DFT results

We ran ωB97M-V/SMD//B3LYP-D4 on Ge–H bond oxidation in GeH₂(GeH₃)-H (germanium cluster model) by aqueous H₂O₂ (3 further explicit waters, etchant at 1 mol/L, one-step oxidation) (remark: this method missed its lab check; B3LYP-D4 and ωB97M-V disagree, so the saddle may be misplaced; probably too high, as this functional overestimates saddles with a long O-O bond; ωB97M-V's barriers for Ge and SiGe are far above those from measured etch rates) and found that its maximum Gibbs energy rise from the reactants or any minimum to a later transition state at 25 °C is 168.2 kJ/mol, its log10 k (Eyring, per bond, k in s⁻¹, 25 °C, 1 M etchant) is -16.7 and its common logarithm of the per-bond second-order rate constant k_2 in L mol⁻¹ s⁻¹ (Eyring theory, 25 °C, infinite dilution) is -16.7. We ran LC-ωPBE-D3(BJ)/SMD//B3LYP-D4 on the aqueous cleavage of the Si-O bond of Si(C2H5)(OH)2-OSiH3 (a cluster model of a low-k film or a silane's monolayer) by H3PO4 (3 further explicit waters, etchant at 1 mol/L, associative path) (remark: this method missed its lab check) and found that its maximum Gibbs energy rise from the reactants or any minimum to a later transition state at 25 °C is 76.8 kJ/mol and its log10 k (Eyring, per bond, k in s⁻¹, 25 °C, 1 M etchant) is -0.7. We ran DLPNO-CCSD(T)/CBS//B3LYP-D4 plus ωB97M-V/SMD solvation on the aqueous cleavage of the Ge-H bond of GeH2(SiH3)-H (a cluster model of SiGe) by water (3 further explicit waters, in pure water, direct path with no adduct) (remark: this method missed its lab check; ωB97M-V's barriers for Ge and SiGe are far above those from measured etch rates) and found that its maximum Gibbs energy rise from the reactants or any minimum to a later transition state at 25 °C is 210.8 kJ/mol and its log10 of the per-bond transition state theory rate in s⁻¹ at 25 °C in pure H2O is -24.1. When the aqueous etch step in which H2O cleaves the Si-Si bond of SiH₂(OH)-Si(SiH₃)₂GeH₃ (cluster model of SiGe) (3 further explicit waters, in pure water, direct path with no adduct) is calculated with ωB97M-V/C-PCM//B3LYP-D4 (remark: this method missed its lab check), the maximum Gibbs energy rise from the reactants or any minimum to a later transition state at 25 °C is 83.0 kJ/mol and the log10 of the per-bond transition state theory rate in s⁻¹ at 25 °C in pure H2O is -1.7. We ran ωB97M-V/SMD//B3LYP-D4 on the aqueous cleavage of the Si-Sb bond of SiH2(OH)-SbH2 (a cluster model of antimony-doped silicon) by OH⁻ (3 further explicit waters, etchant at 1 mol/L, an alternative to the lowest path found, direct path with no adduct) (remark: this method missed its lab check) and found that its maximum Gibbs energy rise from the reactants or any minimum to a later transition state at 25 °C is 61.5 kJ/mol. When the aqueous cleavage of the Sn-O bond of Sn(OH)3-OZn(OH)(H2O)2 (a cluster model of an oxide of In, Ga, Zn or Sn, such as IGZO or ITO) by HF with H3O⁺ (3 further explicit waters, etchant at 1 mol/L, its parts already together, a path on which the metal first binds the new group) is calculated with ωB97M-V/C-PCM//B3LYP-D4 (remark: this method missed its lab check; the metal has fewer neighbors than in many solids, so may react far more easily than its film; the metal may hold too few waters; ωB97M-V's barriers on metals are below measured ones; forms with a further bridge, which can be much lower, were left out), the maximum Gibbs energy rise from the reactants or any minimum to a later transition state at 25 °C is 46.2 kJ/mol and the log10(k_Eyring/s⁻¹) per bond at 25 °C with 1 mol/L pre-associated etchant is 4.7. We ran ωB97M-V/SMD//B3LYP-D4 on the aqueous cleavage of the Si-Si bond of SiH2(SiH3)-SiH3 (a cluster model of silicon) by H3PO4 (3 further explicit waters, etchant at 1 mol/L, direct path with no adduct) (remark: this method missed its lab check) and found that its maximum Gibbs energy rise from the reactants or any minimum to a later transition state at 25 °C is 133.5 kJ/mol, its log10 k (Eyring, per bond, k in s⁻¹, 25 °C, 1 M etchant) is -10.6 and its common logarithm of the per-bond second-order rate constant k_2 in L mol⁻¹ s⁻¹ (Eyring theory, 25 °C, infinite dilution) is -10.6. We ran LC-ωPBE-D3(BJ)/SMD//B3LYP-D4 on the aqueous cleavage of the Si-O bond of SiF-O at a corner of the cage Si4O6, whose other corners bear H (a cluster model of SiO2) by F⁻ (3 further explicit waters, etchant at 1 mol/L, an alternative to the lowest path found, associative path) (remark: this method missed its lab check) and found that its maximum Gibbs energy rise from the reactants or any minimum to a later transition state at 25 °C is 46.7 kJ/mol. We ran LC-ωPBE-D3(BJ)/SMD//B3LYP-D4 on the HF-induced Ge-Ge cleavage of the SiGe model cluster Ge(SiH₃)₂(OH)-GeH₃ in water (3 further explicit waters, etchant at 1 mol/L, direct path with no adduct) (remark: this method missed its lab check; ωB97M-V's barriers for Ge and SiGe are far above those from measured etch rates) and found that its maximum Gibbs energy rise from the reactants or any minimum to a later transition state at 25 °C is 154.0 kJ/mol and its log10 k (Eyring, per bond, k in s⁻¹, 25 °C, 1 M etchant) is -14.2. We ran ωB97M-V/C-PCM//B3LYP-D4 on the aqueous cleavage of the Si-O bond of SiF-O at a corner of the cage Si4O6, whose other corners bear H (a cluster model of SiO2) by H3PO4 (3 further explicit waters, etchant at 1 mol/L, an alternative to the lowest path found, associative path) (remark: this method missed its lab check) and found that its maximum Gibbs energy rise from the reactants or any minimum to a later transition state at 25 °C is 44.3 kJ/mol. When aqueous-phase HF attack on a Ge(GeH₃)₂(OH)–H cluster representing germanium with cleavage of the Ge–H bond (3 further explicit waters, etchant at 1 mol/L, an alternative to the lowest path found, associative path) is calculated with ωB97M-V/SMD//B3LYP-D4 (remark: this method missed its lab check; ωB97M-V's barriers for Ge and SiGe are far above those from measured etch rates), the maximum Gibbs energy rise from the reactants or any minimum to a later transition state at 25 °C is 129.3 kJ/mol. When Ge–H bond oxidation in Ge(GeH₃)(OH)₂-H (Ge cluster model) by aqueous HO₂⁻ (3 further explicit waters, etchant at 1 mol/L, multistep oxidation) is calculated with LC-ωPBE-D3(BJ)/SMD//B3LYP-D4 (remark: this method missed its lab check; ωB97M-V's barriers for Ge and SiGe are far above those from measured etch rates), the maximum Gibbs energy rise from the reactants or any minimum to a later transition state at 25 °C is 131.8 kJ/mol and the log10 k (Eyring, per bond, k in s⁻¹, 25 °C, 1 M etchant) is -10.3. When the aqueous-phase oxidation of Ge(SiH₃)(OH)₂-SiH₃ (a cluster representing SiGe) at the Ge-Si bond by the ClO⁻ ion (3 further explicit waters, etchant at 1 mol/L, multistep oxidation) is calculated with ωB97M-V/C-PCM//B3LYP-D4 (remark: this method missed its lab check; ωB97M-V's barriers for Ge and SiGe are far above those from measured etch rates), the maximum Gibbs energy rise from the reactants or any minimum to a later transition state at 25 °C is 33.5 kJ/mol and the log10 k (Eyring, per bond, k in s⁻¹, 25 °C, 1 M etchant) is 6.9. When the oxidation of SiH(GeH₃)₂–GeH₃ (SiGe model cluster) at the Si–Ge bond by CH3COOOH(aq) (3 further explicit waters, etchant at 1 mol/L, an alternative to the lowest path found, one-step oxidation) is calculated with ωB97M-V/C-PCM//B3LYP-D4 (remark: this method missed its lab check; ωB97M-V's barriers for Ge and SiGe are far above those from measured etch rates), the maximum Gibbs energy rise from the reactants or any minimum to a later transition state at 25 °C is 145.7 kJ/mol. We ran ωB97M-V/C-PCM//B3LYP-D4 on the Y(OH)₂(H₂O)-OSi(OH)₃ + HF₂⁻ reaction in water (Y–O bond breaking, Y silicate cluster model) (3 further explicit waters, etchant at 1 mol/L, an alternative to the lowest path found, a path on which the metal first binds the new group) (remark: this method missed its lab check; the metal has fewer neighbors than in many solids, so may react far more easily than its film; the metal may hold too few waters; ωB97M-V's barriers on metals are below measured ones; forms with a further bridge, which can be much lower, were left out) and found that its maximum Gibbs energy rise from the reactants or any minimum to a later transition state at 25 °C is 62.8 kJ/mol. When the Si–N bond-breaking reaction of Si(OH)₃-NH₂ (a cluster representing silicon nitride) with F⁻ and NH₄⁺ in water (3 further explicit waters, etchant at 1 mol/L, its parts already together, associative path) is calculated with r²SCAN-D4/SMD//B3LYP-D4 (remark: this method missed its lab check; ωB97M-V's Si-N barriers are far below those from measured etch rates), the maximum Gibbs energy rise from the reactants or any minimum to a later transition state at 25 °C is 29.9 kJ/mol and the log10(k_Eyring/s⁻¹) per bond at 25 °C with 1 mol/L pre-associated etchant is 7.6. We ran r²SCAN-D4/SMD//B3LYP-D4 on the cleavage of the Al-O bond in Al(OH)₂(H₂O)-OSi(OH)₃ (a model cluster for Al silicate) by aqueous NH₃ (3 further explicit waters, etchant at 1 mol/L, a path on which the metal first binds the new group) (remark: this method missed its lab check; the metal has fewer neighbors than in many solids, so may react far more easily than its film; the metal may hold too few waters; ωB97M-V's barriers on metals are below measured ones; forms with a further bridge, which can be much lower, were left out) and found that its maximum Gibbs energy rise from the reactants or any minimum to a later transition state at 25 °C is 51.6 kJ/mol and its log10 k (Eyring, per bond, k in s⁻¹, 25 °C, 1 M etchant) is 3.7. When the cleavage of the Si–Br bond in the Si(SiH₃)₃–Br cluster model of halogen-etched silicon by HF₂⁻ in aqueous solution (3 further explicit waters, etchant at 1 mol/L, associative path) is calculated with r²SCAN-D4/SMD//B3LYP-D4 (remark: this method missed its lab check; rough, as its top isn't a saddle), the maximum Gibbs energy rise from the reactants or any minimum to a later transition state at 25 °C is 53.4 kJ/mol and the log10 k (Eyring, per bond, k in s⁻¹, 25 °C, 1 M etchant) is 3.4. We ran ωB97M-V/C-PCM//B3LYP-D4 on Si(OH)₃–NHSi(CH₃)₃ + H2O (aqueous Si–N cleavage, SiCN cluster model) (3 further explicit waters, in pure water, an alternative to the lowest path found, associative path) (remark: this method missed its lab check; ωB97M-V's Si-N barriers are far below those from measured etch rates) and found that its maximum Gibbs energy rise from the reactants or any minimum to a later transition state at 25 °C is 88.7 kJ/mol. When the cleavage of the Sn–O bond by aqueous F⁻ in the Sn(OH)₂F-OSn(OH)₃ cluster model of SnO₂ (3 further explicit waters, etchant at 1 mol/L, a path on which the metal first binds the new group) is calculated with ωB97M-V/SMD//B3LYP-D4 (remark: this method missed its lab check; the metal has fewer neighbors than in many solids, so may react far more easily than its film; the metal may hold too few waters; ωB97M-V's barriers on metals are below measured ones; forms with a further bridge, which can be much lower, were left out), the maximum Gibbs energy rise from the reactants or any minimum to a later transition state at 25 °C is 51.9 kJ/mol and the log10 k (Eyring, per bond, k in s⁻¹, 25 °C, 1 M etchant) is 3.7. We ran ωB97M-V/C-PCM//B3LYP-D4 on the aqueous cleavage of the Si-Si bond of Si(BH3⁻)(SiH3)(OH)-SiH3 (a cluster model of silicon with boron) by HF2⁻ (3 further explicit waters, etchant at 1 mol/L, direct path with no adduct) (remark: this method missed its lab check; continuum solvation is poor at so high a charge) and found that its maximum Gibbs energy rise from the reactants or any minimum to a later transition state at 25 °C is 87.8 kJ/mol and its log10 k (Eyring, per bond, k in s⁻¹, 25 °C, 1 M etchant) is -2.6. When the aqueous cleavage of the Ge-Ge bond of GeH2(GeH3)-GeH3 (a cluster model of germanium) by F⁻ with NH4⁺ (3 further explicit waters, etchant at 1 mol/L, its parts already together, direct path with no adduct) is calculated with ωB97M-V/SMD//B3LYP-D4 (remark: this method missed its lab check; ωB97M-V's barriers for Ge and SiGe are far above those from measured etch rates), the maximum Gibbs energy rise from the reactants or any minimum to a later transition state at 25 °C is 154.2 kJ/mol and the log10(k_Eyring/s⁻¹) per bond at 25 °C with 1 mol/L pre-associated etchant is -14.2. We ran ωB97M-V/C-PCM//B3LYP-D4 on the aqueous cleavage of the Si-Si bond of SiH(NH2)2-SiH3 (a cluster model of silicon-rich nitride) by OH⁻ (3 further explicit waters, etchant at 1 mol/L, associative path) (remark: this method missed its lab check) and found that its maximum Gibbs energy rise from the reactants or any minimum to a later transition state at 25 °C is 44.0 kJ/mol and its log10 k (Eyring, per bond, k in s⁻¹, 25 °C, 1 M etchant) is 5.1. When HF-induced splitting of TaO(OH)₂-OTaO(OH)₂ (Ta₂O₅ model cluster) at its Ta–O bond with H₃O⁺ as co-reactant under aqueous conditions (3 further explicit waters, etchant at 1 mol/L, its parts already together, an alternative to the lowest path found, a path on which the metal first binds the new group) is calculated with r²SCAN-D4/SMD//B3LYP-D4 (remark: this method missed its lab check; the metal has fewer neighbors than in many solids, so may react far more easily than its film; the metal may hold too few waters; ωB97M-V's barriers on metals are below measured ones; forms with a further bridge, which can be much lower, were left out), the maximum Gibbs energy rise from the reactants or any minimum to a later transition state at 25 °C is 72.3 kJ/mol. When the aqueous cleavage of the Si-C bond of Si(OH)3-C≡CH (a cluster model of a low-k film, as made or after a plasma) by OH⁻ (3 further explicit waters, etchant at 1 mol/L, associative path) is calculated with ωB97M-V/C-PCM//B3LYP-D4 (remark: this method missed its lab check), the maximum Gibbs energy rise from the reactants or any minimum to a later transition state at 25 °C is 54.8 kJ/mol and the log10 k (Eyring, per bond, k in s⁻¹, 25 °C, 1 M etchant) is 3.2. When the aqueous cleavage of the Si-O bond of Si(OSi(OH)3)(OH)2-OSi(OH)3 (a cluster model of SiO2) by acid hydrolysis with H3O⁺ (3 further explicit waters, etchant at 1 mol/L, associative path) is calculated with r²SCAN-D4/SMD//B3LYP-D4 (remark: this method missed its lab check; probably too high, as the hydronium must stay beside the bond), the maximum Gibbs energy rise from the reactants or any minimum to a later transition state at 25 °C is 75.3 kJ/mol and the log10 k (Eyring, per bond, k in s⁻¹, 25 °C, 1 M etchant) is -0.4. When HF-induced splitting of Si(OH)₂F-OSiH₃ (SiO₂ model cluster) at its Si–O bond with H₃O⁺ as co-reactant under aqueous conditions (3 further explicit waters, etchant at 1 mol/L, its parts already together, associative path) is calculated with PBE0-D3(BJ)/SMD//B3LYP-D4 (remark: this method missed its lab check), the maximum Gibbs energy rise from the reactants or any minimum to a later transition state at 25 °C is 58.4 kJ/mol and the log10(k_Eyring/s⁻¹) per bond at 25 °C with 1 mol/L pre-associated etchant is 2.6. When the aqueous cleavage of the Hf-O bond of Hf(OH)3-OZr(OH)3 (a cluster model of doped or mixed HfO2) by H2O2 (keeping its O-O bond) (3 further explicit waters, etchant at 1 mol/L, an alternative to the lowest path found, a path on which the metal first binds the new group) is calculated with PBE0-D3(BJ)/SMD//B3LYP-D4 (remark: this method missed its lab check; the metal has fewer neighbors than in many solids, so may react far more easily than its film; the metal may hold too few waters; ωB97M-V's barriers on metals are below measured ones; forms with a further bridge, which can be much lower, were left out), the maximum Gibbs energy rise from the reactants or any minimum to a later transition state at 25 °C is 66.3 kJ/mol. When the aqueous cleavage of the Si-H bond of Si(GeH3)(SiH3)2-H (a cluster model of SiGe) by HF2⁻ (3 further explicit waters, etchant at 1 mol/L, direct path with no adduct) is calculated with r²SCAN-D4/SMD//B3LYP-D4 (remark: this method missed its lab check), the maximum Gibbs energy rise from the reactants or any minimum to a later transition state at 25 °C is 85.6 kJ/mol and the log10 k (Eyring, per bond, k in s⁻¹, 25 °C, 1 M etchant) is -2.2. When the aqueous cleavage of the Si-O bond of Si(OH)2(O⁻)-OSiH3 (a cluster model of SiO2 in an alkali) by HF2⁻ (3 further explicit waters, etchant at 1 mol/L, associative path) is calculated with LC-ωPBE-D3(BJ)/SMD//B3LYP-D4 (remark: this method missed its lab check; continuum solvation is poor at so high a charge), the maximum Gibbs energy rise from the reactants or any minimum to a later transition state at 25 °C is 64.4 kJ/mol and the log10 k (Eyring, per bond, k in s⁻¹, 25 °C, 1 M etchant) is 1.5. When the aqueous Sn(OH)₃-OSn(OH)₃ + OH⁻ reaction (Sn–O cleavage, SnO₂ cluster model) (3 further explicit waters, etchant at 1 mol/L, hydrolysis) is calculated with LC-ωPBE-D3(BJ)/SMD//B3LYP-D4 (remark: this method missed its lab check; the metal has fewer neighbors than in many solids, so may react far more easily than its film; the metal may hold too few waters; ωB97M-V's barriers on metals are below measured ones; forms with a further bridge, which can be much lower, were left out), the maximum Gibbs energy rise from the reactants or any minimum to a later transition state at 25 °C is 43.5 kJ/mol and the log10 k (Eyring, per bond, k in s⁻¹, 25 °C, 1 M etchant) is 5.2. When the cleavage of the Si–H bond in the Si(SiH₃)(SnH₃)(OH)–H cluster model of SiGeSn by OH⁻ in aqueous solution (3 further explicit waters, etchant at 1 mol/L, associative path) is calculated with ωB97M-V/SMD//B3LYP-D4 (remark: this method missed its lab check), the maximum Gibbs energy rise from the reactants or any minimum to a later transition state at 25 °C is 55.3 kJ/mol, the log10 k (Eyring, per bond, k in s⁻¹, 25 °C, 1 M etchant) is 3.1 and the common logarithm of the per-bond second-order rate constant k_2 in L mol⁻¹ s⁻¹ (Eyring theory, 25 °C, infinite dilution) is 6.2.